Calculated properties

* KAgReCl6 [P312]: hybrid DFT (HSE06) (remark: doubtful) computed band-gap energy 2.71 eV
* ScInZnSe3(110) slab [Cmcm], 3.7 Å thick film: hybrid DFT (HSE06) computed band-gap energy 2.18 eV
* CaMgIn [P4/nmm], (100) surface, 8.9 Å film: DFT (PBEsol) computed band-gap energy 0.00 eV
* Zr4CoNi [I422]: hybrid DFT (HSE06) computed band-gap energy 0.00 eV
* RuPdP(110) slab [F-43m], 5.9 Å thick film: SCAN+rVV10 computed band-gap energy 0.00 eV
* Ag2CdSnS3Se [Cm]: M06-2X computed band-gap energy 3.73 eV
* Mg3Pd [P63/mmc]: hybrid DFT (HSE06) computed band-gap energy 0.00 eV
* Ag4Al3(001) slab [C2/m], 13.0 Å thick film: hybrid DFT (HSE06) computed band-gap energy 0.00 eV
* ordered NaTaSe0.5S1.5(11-20) slab [P3m1], 8.5 Å thick film: hybrid DFT (HSE06) computed band-gap energy 0.00 eV
* ScPd7Ga2 [I4/mmm]: hybrid DFT (HSE06) computed band-gap energy 0.00 eV
* Ag2CrO2 [P-3m1]: MS-B86bl computed band-gap energy 0.00 eV
* AuAsO4 [I-4]: WC computed band-gap energy 1.97 eV
* MgNi4Ag4 [I4/mmm]: DFT (r2SCAN) computed band-gap energy 0.00 eV
* Fr3FeF6 [Fm-3m]: hybrid DFT (HSE06) computed band-gap energy 5.11 eV
* PdCu2(001) slab [I4/mmm], 8.9 Å thick film: hybrid DFT (HSE06) computed band-gap energy 0.00 eV
* LaIr2O6 [P-31m]: hybrid DFT (HSE06) (remark: doubtful) computed band-gap energy 0.35 eV